Simulation summary

ωB97M-V//ωB97X-D3(BJ) gives gaseous Zn(SiH3)2 (name: bis(silyl)zinc) (remark: not checked against measurements) a vertical ionization energy of 8.86 eV, an adiabatic ionization energy of 8.32 eV, an adiabatic electron affinity of 0.42 eV and an anion vertical detachment energy of 1.09 eV.
PBEsol + Boltzmann transport with a constant mean free path gives V$_3$CP (Cmcm) (r2SCAN structure, axes a < c < b) (remark: the same calculation in r2SCAN missed its lab check; so anisotropic that a polycrystal's value can lie far from the mean) an ordinary weak-field Hall coefficient at 295 K (negative if electron-like) (field along a) of -3.31 ×10⁻¹⁰ m³/C, an ordinary weak-field Hall coefficient at 295 K (negative if electron-like) (field along b) of -0.944 ×10⁻¹⁰ m³/C, an ordinary weak-field Hall coefficient at 295 K (negative if electron-like) (field along c) of -0.879 ×10⁻¹⁰ m³/C and an ordinary weak-field Hall coefficient at 295 K (negative if electron-like) (averaged over directions) of -1.71 ×10⁻¹⁰ m³/C.
B2GP-PLYP-D3(BJ)//ωB97X-D3(BJ) gives dissociative electron ionisation of an isolated NiCl$_2$(OH$_2$) molecule into NiCl(OH$_2$)⁺, atomic chlorine and 2 outgoing electrons (remark: not checked against measurements) a thermochemical threshold energy at 0 K of 11.37 eV.
RPBE//rev-vdW-DF2 gives the dissociation of adsorbed CH$_2$N into adsorbed HCN and H on Si/Ti-terminated C54 TiSi$_2$(131) (a < b < c setting) an activation barrier from the adsorbed reactant of 1.25 eV.
PBEsol gives antifluorite diiridium phosphide (remark: not checked against measurements; the lattice has imaginary phonons at 295 K in one or more functionals) a Fermi surface area summed over both spins of 33.6 Å⁻², a mean Fermi velocity of 11.4 ×10⁵ m/s and a density of states at the Fermi level of 0.267 states/(eV atom).
transition-state theory on optB88-vdW//r2SCAN+rVV10 gives the reaction O-H* + MoO2(acac)2 → O-MoO2(acac)* + Hacac (MoO2(acac)2 = bis(acetylacetonato)dioxomolybdenum) on OH/NH-covered β-Si$_3$N$_4$(0001), with 6.0 OH nm⁻² and 6.0 NH nm⁻² (1.50 nm² cell, gas at 10 Pa) (remark: r2SCAN+rVV10 missed its lab check on sticking probabilities; the slab has a lower form) a log10 of the net rate per site in s⁻¹, ignoring competing reactions (150 °C) of 4.1, a log10 of the net rate per site in s⁻¹, ignoring competing reactions (250 °C) of 4.1, a log10 of the net rate per site in s⁻¹, ignoring competing reactions (350 °C) of 3.6 and a log10 of the net rate per site in s⁻¹, ignoring competing reactions (450 °C) of 2.8.
r²SCAN predicts that the substitutional-interstitial Mo-O pair (Mo on the Cu site) in copper (Fm$\bar{3}$m) (108-site supercell, 4.12 Å apart, sharing 1 host neighbour, O beside 6 Cu) (remark: not checked against measurements) has a binding energy (positive if they attract) of 0.060 eV.
HSE06 on r2SCAN geometries predicts that an In atom (bonded to 6 O; 3.38 Å from the defect) at interstitial H (charge -1; as a hydroxyl; nearest metals In at 2.4 Å, In at 2.5 Å, In at 2.9 Å, Ga at 2.9 Å and Ga at 3.3 Å) in amorphous In-Ga-Zn oxide (In:Ga:Zn = 3:1:1) (remark: such values missed their lab check, which had only other elements; a learned potential made the glass; metals trap two of the electrons, and in HSE06 such forms are almost never as stable as charge +1) has a quadrupole coupling C_Q of ¹¹⁵In of 192 MHz.
r2SCAN+rVV10 predicts that the (10$\bar{1}$0)-oriented 180° domain wall in BeO with the wurtzite structure (the zigzag inversion boundary IDB*, at -2% biaxial strain across the polar axis) (remark: this method missed its lab check) has an expansion across the wall of 2 pm.
LDA gives wurtzite GaN co-doped with Ca (16.7% of cation sites) and Ti (16.7% of cation sites) ((0001) film at 0% biaxial strain, one quasi-random Ga32Ca8Ti8N48 cell) (remark: not checked against measurements) a longitudinal sound speed along c at open circuit of 7.00 km/s.
rev-vdW-DF2 predicts that CH$_3$C(O)CHC(CH$_2$)O* on Pt(111) has a net Bader charge on the adsorbate of -0.29 e, a work function change on adsorption (one adsorbate per 1.29 nm²) of -1.04 eV and a highest harmonic wavenumber of the adsorbate of 3068 cm-1.
rev-vdW-DF2 predicts that PF2 adsorbed on Co(0001) has a net Bader charge on the adsorbate of -0.20 e, a work function change on adsorption (one adsorbate per 0.85 nm²) of 0.28 eV and a highest harmonic wavenumber of the adsorbate of 782 cm-1.
RPBE//rev-vdW-DF2 predicts that the reaction MoO(NH2)Cl* → MoO(NH2)* + Cl* on Mo/N-terminated β-Mo2N(001) (remark: this method puts whole depositions too far uphill) has a reaction energy (each species adsorbed separately) of -0.19 eV.
HSE06 on r2SCAN+rVV10 geometries gives La-substituted wurtzite AlN (16.7% cation-site substitution) ((0001) film at +1% biaxial strain, one quasi-random Al40La8N48 cell, uniform polarization reversal through the layered hexagonal structure) (remark: not checked against measurements) a switching barrier of 397.2 meV per formula unit.
B3LYP-D4/C-PCM predicts that the second intermediate in the aqueous cleavage of the Si-N bond of SiH(NH2)2-NHSiH3 (a cluster model of hydrogen-rich nitride or polysilazane) by H3PO4 (3 further explicit waters, etchant at 1 mol/L, associative path; at this point: adduct) has a Si-N distance (bond to the leaving group) of 1.720 Å, a Si-O distance (new bond) of 1.671 Å and an angle between the new bond and the bond to the leaving group of 123 degrees.
r²SCAN gives an O atom (bonded to 2 Ga and 1 Zn; 3.28 Å from the defect) at an O vacancy holding one H (charge +1; as H on metal; the missing O was bonded to 2 Ga and 2 Zn; nearest metals Zn at 1.6 Å, Zn at 1.9 Å, Ga at 3.1 Å, Zn at 3.1 Å and Ga at 3.2 Å) in amorphous Ga-Zn oxide (Ga:Zn = 1:1) (remark: such values missed their lab check; a learned potential made the glass; includes a lasting rearrangement of the glass) a quadrupole coupling C_Q of ¹⁷O of 6.64 MHz and a field-gradient asymmetry η of 0.59.
harmonic transition-state theory on optB88-vdW//rev-vdW-DF2 gives the reaction Ru(CH2CHCHCH2)(PhEt)* → Ru(PhEt)* + CH2CHCHCH2* on Ru(10-11) (PhEt: ethylbenzene) (remark: the same calculation in rev-vdW-DF2 missed its lab check on barriers; the barrier may be far too high, as the path may not begin at the reactant's lowest pose; the saddle is mainly another motion than the bond's breaking) a log10 of the forward rate constant in s⁻¹ (200 °C) of 8.1, a log10 of the forward rate constant in s⁻¹ (300 °C) of 9.1, a log10 of the forward rate constant in s⁻¹ (400 °C) of 9.8, a log10 of the backward rate constant in s⁻¹ (300 °C, per site at unit coverages) of 7.7 and a log10 of the reaction probability per collision from the gas (300 °C) of 0.0.
r²SCAN predicts that $\mathrm{W_{i}}$ diffusion in 3C-silicon carbide (path: the lowest for long-range travel, charge +1) (remark: not checked against measurements) has a migration barrier of 1.39 eV, a migration volume (positive if pressure raises the barrier) of -2.6 Å³, a slope of the migration barrier with tensile biaxial strain in the (001) plane (minimum over orientations) of 22 meV/%, a slope of the migration barrier with tensile biaxial strain in the (001) plane (maximum over orientations) of 103 meV/%, a slope of the migration barrier with tensile strain under uniaxial stress along [110] (minimum over orientations) of -9 meV/% and a slope of the migration barrier with tensile strain under uniaxial stress along [110] (maximum over orientations) of 65 meV/%.
r2SCAN on r2SCAN+rVV10 geometries gives an F atom (in F5Mo; bonded to Mo; one of 3 alike) of reacted MoF6 (split into F5MoO (with O from the slab, on Ti) and F (on Ti)) on hydroxylated anatase TiO$_2$(001) slab with 4.7 terminally bound OH per nm² of surface (coverage 0.78 per nm²) (remark: the real surface's full reconstruction is left out; other products may be lower; less sure, as electrons probably drifted into a level that the hole pulls down) a Bader charge of F (with the core hole, counting its charge) of 0.06 e and an adsorbate's gain of Bader electrons with the core hole (which overstates the charge transfer) of 0.25.
r²SCAN gives B substituting for Si at the coincidence interface of B20 CoSi(001) with Ti-terminated TiN(111) (one solute atom per 1.15 nm², matched at 6:15 surface cells, rotated by 0°, TiN strained by 1.5% and -2.4%) (remark: not checked against measurements; an idealized interface, with no sites tried inside the TiN; the host has moments that may be an artifact; the interface was relaxed in a higher electronic state; the conductor would break within itself first) a free-surface segregation energy from a substitutional site in bulk CoSi (negative if bound) (solute on the CoSi fracture surface) of -0.26 eV.
r2SCAN on r2SCAN+rVV10 cells predicts that amorphous SiOₓ with x = 1.5 (remark: the glass is a bond-switching model) has a static dielectric constant of 4.45 and an electronic dielectric constant of 2.58.
TASK on r2SCAN geometries gives heavily doped InAs (F-43m) with 3.12% substitution of In by Ge ([Ge] = 5.6×10²⁰ cm⁻³) (periodic array of neutral dopants, at the undoped r2SCAN+rVV10 lattice, no spin-orbit coupling) (remark: the same calculation in HSE06 missed its lab check) a calculated change in the band gap (undoped host with as many electrons in jellium) of -0.020 eV.
HSE06 predicts that an Al vacancy defect (VAl) in aluminum nitride (charge -1, spin 1, about Cs symmetry, nucleus: Al with 4 N at 1.87 to 1.90 Å, 1.87 Å from the atom with the most spin) has a quadrupole coupling eQVzz/h of ²⁷Al of 3.85 MHz, a field-gradient asymmetry η of 0.15, a net spin on the atom (in its Voronoi cell) of 0.001 electrons, a net s spin on the atom (in its PAW sphere) of -0.003 electrons, a net p spin on the atom (in its PAW sphere) of -0.005 electrons and a net d spin on the atom (in its PAW sphere) of 0.004 electrons.
TASK on r2SCAN geometries gives aluminum-doped Si$_3$Ge (P-4m2) containing 1.9×10²⁰ cm⁻³ of substitutional Al_Ge (1.56% of that sublattice) (ordered alloy, periodic array of neutral dopants, at the undoped r2SCAN lattice, no spin-orbit coupling) (remark: the same calculation in HSE06 missed its lab check) an optical effective mass of the holes of 0.293 m_e and a unscreened plasma energy of 0.942 eV.